First-principles data

Compound; Functional; Remark; Result
amorphous C91H9 at 3.464 g/cm³; r²SCAN+rVV10; "a learned potential made the glass; the glass is under strong stress"; pressure (p) 42.5 GPa
amorphous Ga18As6Te76; r²SCAN+rVV10; a learned potential made the glass; "cv (harmonic, 100 K) 0.176 J g⁻¹ K⁻¹; cv (harmonic, 150 K) 0.197 J g⁻¹ K⁻¹; cv (harmonic, 200 K) 0.206 J g⁻¹ K⁻¹; cv (harmonic, 250 K) 0.210 J g⁻¹ K⁻¹; cv (harmonic, 300 K) 0.213 J g⁻¹ K⁻¹; cv (harmonic, 400 K) 0.215 J g⁻¹ K⁻¹"
a-HfO2-TiO2-ZrO2 (molar ratio 83:9:8); r²SCAN+rVV10; "a learned potential made the glass; this method failed its lab check; its conductivities tend to be low"; kAF (T = 600 K) 1.00 W/(m·K)
a-HfO2–ZrO2–Al2O3–La2O3 (60 mol% HfO2, 28.9 mol% ZrO2, 8.3 mol% Al2O3, 2.8 mol% La2O3); r²SCAN+rVV10; "a learned potential made the glass; this method failed its lab check; its conductivities tend to be low"; "κAF at 300 K 0.857 W/(m·K); thermal diffusivity coefficient at 300 K 0.342 mm²/s"